Simulation summary

reaction SiCl* + H* → HCl* + Si* on Ni-terminated δ-Ni2Si(100) (axes b < a < c) precovered with 15.3 Si per nm², 1.05 nm² surface supercell; harmonic transition-state theory on r²SCAN+rVV10//rev-vdW-DF2 (remark: the same calculation in rev-vdW-DF2 missed its lab check on clean surfaces' barriers; the barrier may be too high, as the path starts above the reactants' lowest state); log10 k_b (s⁻¹ per site, unit coverages) at 300 °C: 6.0
gas-phase ligand-exchange reaction SiHCl3 + SnCl4 → SiCl4 + SnHCl3; PBE0-D3(BJ)//ωB97X-D3(BJ) (remark: not checked against measurements); ΔH_r(T = 298 K): -18.5 kJ mol⁻¹
β-silicon nitride, Si-on-N antisite adjacent to a Si-on-N antisite, charge +1, spin 1/2, on the N site with 3 Si at a mean 1.73 Å and the N site with 3 Si at a mean 1.73 Å, about C3 symmetry, nucleus: N with 3 Si at 1.72 Å, 6.01 Å from the atom with the most spin; PBEsol on HSE06 geometries (remark: this charge is never the stable one); isotropic part of the nitrogen-14 hyperfine tensor: 1.00 MHz; dipolar hyperfine coupling T of ¹⁴N (A∥ = A_iso + 2T): 0.19 MHz; e²Qq/h (¹⁴N): -1.76 MHz; local spin population from Voronoi analysis: 0.004 electrons
α-cristobalite SiO2(101) with 4.9 Si-CH3 per nm², etch step (*O)3Si(CH3) + HF(g) → (*O)2SiF(CH3) + *OH (HF breaking the Si-O back bond), 1.63 nm² supercell; HSE06-D3(BJ)//r²SCAN+rVV10; computed energy gap E_g of the thin slab with its surface states prior to the reaction: 7.37 eV; vacuum-referenced highest occupied eigenvalue of the slab prior to the step: -8.13 eV; LUMO level of the slab before the etch step (E_vac = 0): -0.77 eV; computed gap between the highest occupied and lowest unoccupied levels of the thin slab with adsorbed products, including surface states: 7.28 eV
the reaction Mo(CH2CHCH2)Cp(CO)2* → Mo(CH2CHCH)Cp(CO)2* + H* on Mo(110) precovered with 4.6 O per nm², 1.75 nm² cell; harmonic transition-state theory on r²SCAN+rVV10//rev-vdW-DF2 (remark: the same calculation in rev-vdW-DF2 missed its lab check on clean surfaces' barriers; may be too fast, as any rise to the separated fragments isn't counted); base-10 logarithm of the forward reaction rate constant in s⁻¹ at 200 °C: 9.4; base-10 logarithm of the forward reaction rate constant in s⁻¹ at 300 °C: 10.0; base-10 logarithm of the forward reaction rate constant in s⁻¹ at 400 °C: 10.5
HfO2 with the monoclinic P21/c structure and dual cation substitution by Sc (12.5%) and W (6.25%), zero external stress, random alloy modelled by one Hf26Sc4W2O64 SQS; r²SCAN (remark: not checked against measurements); ΔE vs. Pca2_1: -67.5 meV per formula unit
reaction HfCpCl3* + H* → HfCl3* + CpH* on Hf/N-terminated HfN(100); rev-vdW-DF2 (remark: the saddle is only one stage's, and another may be higher; DFT didn't follow the whole path); d_TS(Hf-C), breaking bond: 2.25 Å; length of the forming C-H bond in the transition state: 1.73 Å; ν_imag of the transition state (magnitude, slab frozen): 894 cm^-1; net QTAIM charge on the adsorbate in the transition state: -1.26 e; ΔE_ZPE‡ for the forward reaction: -0.09 eV
wurtzite ZnO in P63mc, Ag on Zn's site next to N on O's site, charge +2, spin 1, about Cs symmetry, nucleus: Zn with 3 O at 1.91 to 1.93 Å and 1 N at 2.05 Å, 2.05 Å from the atom with the most spin; HSE (remark: rough, as it's sensitive to the k-mesh; the isotropic part lacks core polarization); smallest-magnitude principal value of the ⁶⁷Zn hyperfine tensor: 3.48 MHz; intermediate-magnitude principal value of the ⁶⁷Zn hyperfine tensor: 4.49 MHz; largest-magnitude principal value of the ⁶⁷Zn hyperfine tensor: 14.4 MHz
TiO2(001) (anatase, hydroxylated, terminal OH at 4.7 nm⁻²), intact adsorbed 1,3-dimethylimidazol-2-ylidene, surface coverage 0.78 nm⁻²; r²SCAN on r²SCAN+rVV10 geometries (remark: the real surface's full reconstruction is left out; at best metastable, as a reacted form is lower); vacuum level with the adsorbate relative to that of the adsorbate-free surface: -1.21 eV
amorphous In-Ga oxide (In:Ga = 1:1), O atom (bonded to 1 In and 2 Ga; 2.96 Å from the defect) at an O vacancy holding one H (charge -1; as H on metal; the missing O was bonded to 3 In and 1 Ga; nearest metals Ga at 1.9 Å, In at 2.4 Å, In at 2.6 Å, In at 2.7 Å and In at 3.1 Å); LAK on r²SCAN geometries (remark: such values missed their lab check; a learned potential made the glass; it may ionize in a larger cell; metals trap two of the electrons, and in HSE06 such forms are almost never as stable as charge +1; includes a lasting rearrangement of the glass); ¹⁷O C_Q: 4.37 MHz
bare m-HfO2(-111), band of the Hf-Cl stretch of Cl bonded to Hf (one mode per cell) at the reacting site after the step HfCl3* → HfCl2* + Cl* (earlier: HfCl4 dissociates at its bond to Cl), 1.3 nm² supercell; r²SCAN+rVV10 (remark: the product may have lower forms); average length of the stretching bonds: 2.332 Å; bond-parallel Cartesian force constant k_∥ between the two bonded atoms: 14.8 eV/Å²
InGaZnO4 (IGZO) in P2/m, #10, W-on-Ga substitution, Ga and Zn ordered in rows, charge +2, spin 1/2, about Cs symmetry, nucleus: Ga with 4 O at 1.87 to 1.92 Å, 3.26 Å from the atom with the most spin; HSE (remark: sensitive to the k-mesh; the isotropic part lacks core polarization); ⁶⁹Ga A-tensor eigenvalue of least magnitude: 169 MHz; gallium-69 hyperfine parameter along the principal axis of second-strongest coupling: 169 MHz; largest-magnitude principal value of the ⁶⁹Ga hyperfine tensor: 182 MHz
vacancy-compensated Y-doped Pca2₁ HfO2, Y on 12.5% of cation sites and vacancies on 3.12% of O sites, 0% biaxially strained (001) film, disorder represented by a single Hf28Y4O62 SQS, concerted polarization flip, polar and spacer layers exchanging roles; r²SCAN+rVV10 (remark: not checked against measurements); polarisation switching barrier: 50.2 meV per formula unit; energy of the switched state referenced to the as-built state, dopants staying on the same sites: 42.2 meV per formula unit; spontaneous polarisation along c, taken as half the switched charge: 42.7 μC/cm2
uncovered TiN(100) substrate, one impact of a neutral 25 eV Ar atom, normal incidence (polar angle 0°), impact parameter 0.1 Å to the highest atom (N), 0.10 Å to top N and 0.10 Å to Ti 2.2 Å below the top, slab temperature 0 K, depths below the host's topmost atom, negative above; r²SCAN molecular dynamics (remark: one trajectory, not a mean); depth of the projectile at t = 1.2 fs: -3.57 Å; depth of the projectile at t = 7.1 fs: -2.92 Å; depth of the projectile at t = 13.1 fs: -2.27 Å; depth of the projectile at t = 19.4 fs: -1.63 Å; depth of the projectile at t = 23.9 fs: -1.26 Å; depth of the projectile at t = 28.5 fs: -0.98 Å
reaction Ru(dmpd)2* → Ru(CH3C(CH2)CC(CH2)CH3)(dmpd)* + H* on Ru(10-11), dmpd: 2,4-dimethylpentadienyl; harmonic transition-state theory on optB88-vdW//rev-vdW-DF2 (remark: the same calculation in rev-vdW-DF2 missed its lab check on barriers; the barrier may be far too high, as the path may not begin at the reactant's lowest pose); base-10 logarithm of the forward reaction rate constant in s⁻¹ at 200 °C: 5.1; base-10 logarithm of the forward reaction rate constant in s⁻¹ at 300 °C: 6.3; base-10 logarithm of the forward reaction rate constant in s⁻¹ at 400 °C: 7.3; log10 of the fraction of gas-phase collisions with the surface that lead to reaction at 300 °C: 0.0
Al7BN8 in Cm, #8, Fe interstitial defect, ordered alloy, elemental reference states for all atomic chemical potentials; HSE (remark: a lower state may be missing; a hybrid suits this metal reservoir poorly; not checked against measurements); defect formation enthalpy with the Fermi energy at midgap: 2.68 eV; thermodynamically stable charge state at E_F = E_VBM + E_g/2: 1 e; formation energy (charge +3, Fermi level at VBM): -2.48 eV; formation energy (charge +2, Fermi level at VBM): -1.57 eV; formation energy (charge +1, Fermi level at VBM): 0.16 eV; formation energy (charge 0, Fermi level at VBM): 3.15 eV